First-principles data

With HSE06+D3(BJ), we obtain for Mo3S3Se2Te in P3m1 (+1.6% uniaxial strain along [1-100]) a strain energy per atom of 2.960 meV per atom and an axial stress under uniaxial loading (tensile positive) of 3.162 GPa. Calculations on chalcopyrite AgInSe2 in I-42d (-4.5% uniaxial strain along [110], other dimensions held) with GAM yield a strain energy per atom of 12.23 meV per atom and an axial stress under uniaxial loading (tensile positive) of -2.754 GPa. With PET-OMat-S (machine-learned potential), we obtain for B1 hafnium(III) nitride (+2% biaxial strain parallel to (111), zero out-of-plane strain) a strain energy per atom of 16.17 meV per atom and a half-trace of the in-plane stress tensor (compression negative) of 10.61 GPa. Calculations on BaSrSn2N4 in No. 82 (under uniaxial strain of -0.5% in the [110] direction) with vdW-DF-cx yield a strain energy per atom of -0.007 meV per atom and an axial stress under uniaxial loading (tensile positive) of 0.014 GPa. Calculations on AgBiOTe in No. 129 (sheared by +1.5% between the [001] and [110] axes) with r²SCAN yield a strain energy per atom of 0.312 meV per atom. With SevenNet-l3i5 (machine-learned potential), we obtain for Au2Ga2Te3Se in No. 5 ((001) in-plane biaxial strain of -3.6%) a strain energy per atom of 11.74 meV per atom and a half-trace of the in-plane stress tensor (compression negative) of -1.756 GPa. Calculations on KSnH in No. 40 (-3% biaxial strain parallel to (001), zero out-of-plane strain) with r²SCAN yield a strain energy per atom of 7.829 meV per atom and a half-trace of the in-plane stress tensor (compression negative) of -1.620 GPa. Calculations on Pb4SnSe2Te3 in No. 160 ((0001) in-plane biaxial strain of -3%) with HSE06 yield a strain energy per atom of 13.46 meV per atom and a half-trace of the in-plane stress tensor (compression negative) of -2.383 GPa. With PET-MAD-S 1.6+D3(BJ) (machine-learned potential), we obtain for magnesium aluminium oxide spinel (-2.4% biaxial strain parallel to (111), zero out-of-plane strain) a strain energy per atom of 17.56 meV per atom and a half-trace of the in-plane stress tensor (compression negative) of -13.17 GPa. Calculations on CsRb2MgBr5 in No. 71 ((100) in-plane biaxial strain of +0.75%) with mBEEF yield a strain energy per atom of 0.310 meV per atom and a half-trace of the in-plane stress tensor (compression negative) of 0.262 GPa. With PET-OMat-S (machine-learned potential), we obtain for L21 NbRu2Al ((001) in-plane biaxial strain of +1.5%) a strain energy per atom of 8.375 meV per atom and a half-trace of the in-plane stress tensor (compression negative) of 5.968 GPa. Calculations on cubic antiperovskite Sr3SnO ((001) in-plane biaxial strain of -2.4%) with MACE-MPA-0 (machine-learned potential) yield a strain energy per atom of 10.50 meV per atom and a half-trace of the in-plane stress tensor (compression negative) of -2.691 GPa. Calculations on Ga2AlNP2 in No. 119 (under uniaxial strain of -3% in the [001] direction) with PET-OMAD-S+D3(BJ) (machine-learned potential) yield a strain energy per atom of 4.192 meV per atom and an axial stress under uniaxial loading (tensile positive) of -2.736 GPa. Calculations on CsRbLa2O4 in No. 187 ((0001) in-plane biaxial strain of +3%) with r²SCAN yield a strain energy per atom of 21.18 meV per atom and a half-trace of the in-plane stress tensor (compression negative) of 5.320 GPa. With r²SCAN, we obtain for monoclinic Cu2GeS3 in Cc (+1.6% uniaxial strain along [001]) a strain energy per atom of 1.383 meV per atom and an axial stress under uniaxial loading (tensile positive) of 1.520 GPa. With GGA-PBEsol, we obtain for B3P2Sb in No. 44 (under uniaxial strain of +3.6% in the [100] direction) a strain energy per atom of 15.40 meV per atom and an axial stress under uniaxial loading (tensile positive) of 9.977 GPa. Calculations on SrZn2F6 in No. 12 (+2.4% biaxial strain parallel to (001), zero out-of-plane strain) with GGA-PBEsol yield a strain energy per atom of 7.205 meV per atom and a half-trace of the in-plane stress tensor (compression negative) of 3.137 GPa. With GGA-PBEsol, we obtain for ScAlN2 in No. 26 (under uniaxial strain of +0.75% in the [010] direction) a strain energy per atom of 0.245 meV per atom. With MACE-MPA-0 (machine-learned potential), we obtain for CaAg3Ga2 in No. 65 (+2% biaxial strain parallel to (001), zero out-of-plane strain) a strain energy per atom of 6.003 meV per atom and a half-trace of the in-plane stress tensor (compression negative) of 2.237 GPa. Calculations on YScIn2N4 in No. 99 ((001) in-plane biaxial strain of -1%) with r²SCAN yield a strain energy per atom of 2.449 meV per atom and a half-trace of the in-plane stress tensor (compression negative) of -3.100 GPa. With PET-OMat-S (machine-learned potential), we obtain for In2AlAsSb2 in P3m1 (+1% biaxial strain in the (0001) plane) a strain energy per atom of 1.788 meV per atom and a half-trace of the in-plane stress tensor (compression negative) of 0.887 GPa. With GGA-PBEsol, we obtain for scheelite-type YVO4 in I41/a (-2% uniaxial strain along [001]) a strain energy per atom of 2.480 meV per atom and an axial stress under uniaxial loading (tensile positive) of -3.443 GPa. Calculations on BaCuAlSi2 in No. 119 (under uniaxial strain of -0.8% in the [001] direction) with SevenNet-l3i5 (machine-learned potential) yield a strain energy per atom of 0.237 meV per atom and an axial stress under uniaxial loading (tensile positive) of -0.467 GPa. With PET-OMAD-S+D3(BJ) (machine-learned potential), we obtain for InGa3Te3S in No. 156 ((0001) in-plane biaxial strain of +1%) a strain energy per atom of 1.520 meV per atom and a half-trace of the in-plane stress tensor (compression negative) of 0.875 GPa. Calculations on aluminum orthoniobate (AlNbO4) in No. 13 ((100) in-plane biaxial strain of +1%) with r²SCAN yield a strain energy per atom of 1.916 meV per atom and a half-trace of the in-plane stress tensor (compression negative) of 3.069 GPa. With r²SCAN, we obtain for β-YDS (+2% biaxial strain parallel to (001), zero out-of-plane strain) a strain energy per atom of 10.94 meV per atom and a half-trace of the in-plane stress tensor (compression negative) of 6.460 GPa. Calculations on Mg2Zn2S3Se in No. 156 (under uniaxial strain of +2% in the [11-20] direction) with LDA yield a strain energy per atom of 1.694 meV per atom and an axial stress under uniaxial loading (tensile positive) of 1.299 GPa. Calculations on Sn5SSe3Te in R3m (+1.5% uniaxial strain along [0001]) with SG4 yield a strain energy per atom of 0.810 meV per atom and an axial stress under uniaxial loading (tensile positive) of 0.686 GPa. With GGA-PBEsol, we obtain for CsKLi2ZrSe4 in P2 (-1% uniaxial strain along [100]) a strain energy per atom of 0.281 meV per atom and an axial stress under uniaxial loading (tensile positive) of -0.305 GPa. Calculations on AgBiF4 in No. 141 ((001) in-plane biaxial strain of +1.6%) with PBEsol+D3 yield a strain energy per atom of 3.011 meV per atom and a half-trace of the in-plane stress tensor (compression negative) of 2.005 GPa. With r²SCAN, we obtain for Cd2Hg2ZnS5 in No. 119 ((001) in-plane biaxial strain of -1%) a strain energy per atom of 0.786 meV per atom and a half-trace of the in-plane stress tensor (compression negative) of -0.523 GPa. Calculations on Al3P2As in No. 44 ((001) in-plane biaxial strain of +0.8%) with GFN1-xTB (tight binding) yield a strain energy per atom of 0.802 meV per atom and a half-trace of the in-plane stress tensor (compression negative) of 0.744 GPa.